crystal, symmetry, case, functional, specific surface energy [J m-2]
Gd₇Pt₂Te₂, "Imm2, orthorhombic", (010) surface plane, r2SCAN+rVV10, 0.95
Hf₂Ni₃Si, "P6₃/mmc, hexagonal", "(11-20) surface plane, spin polarisation off", DFT (r2SCAN), 2.29
Sc₅TlGa₂, "I4/mcm, tetragonal", (102) surface plane, r2SCAN+rVV10, 1.48
scheelite-type SrMoO4, I41/a, (114) surface, r2SCAN+rVV10, 0.79
MgGeSb2, I-42d, (103) surface, r2SCAN+rVV10, 0.66
PtIn₃₂As₇P₂₄, "Cmm2, orthorhombic", (010) surface plane, r2SCAN+rVV10, 0.78
HfNb₃, "Immm, orthorhombic", (013) surface plane, DFT (r2SCAN), 2.09
ThSiS, "I4/mmm, tetragonal", (001) surface plane, DFT (r2SCAN), 0.50